When Ga4AlAs5 in Imm2 (+1.5% uniaxial strain along [010]) is calculated with DFT-PBEsol, the average volume per atom is 23 Å³ per atom.